Computed values

BaCuNiP4 (I-4m2) was studied in PET-OMat-S (machine-learned potential), where its enthalpy of mixing ΔH_mix from the I4/mmm end members BaNi2P4 and BaCu2P4 equals -0.616 meV per atom. The (0001) surface of Fe (R-3m) (3.9 Å film) was studied in GGA-PBEsol, where its workfunction equals 5.17 eV. In the lab, Fe (phase not stated) shows a work function of 4.68 eV (one particular crystal face).